DFT results

Crystal & Case & Functional & Remark & Result \\
\hline
cubic diamond (C) & beryllium–magnesium complex ($\mathrm{Be_{C}}$–$\mathrm{Mg_{C}}$), charge 0, spin 1, about C3v symmetry, nucleus: C with 4 C at 1.49 to 1.55 Å, 1.49 Å from the atom with the most spin, mean of 3 alike & r2SCAN on HSE06 geometries & in a test radical the isotropic part was over 25% off the all-electron value & isotropic ¹³C hyperfine coupling constant -8.09 MHz; ¹³C anisotropic hyperfine parameter b (A∥ = a + 2b) 0.76 MHz \\
4H-CSi & silver atom occupying a silicon lattice site, 4H polytype, charge +1, spin 1, on the hexagonal site of Si, about C1 symmetry, nucleus: C with 3 Si at 1.85 to 1.89 Å and 1 Ag at 2.12 Å, 3.51 Å from the atom with the most spin & PBEsol on HSE06 geometries & - & isotropic ¹³C hyperfine coupling constant 7.12 MHz; ¹³C anisotropic hyperfine parameter b (A∥ = a + 2b) 8.26 MHz; Voronoi spin population of the atom 0.192 electrons \\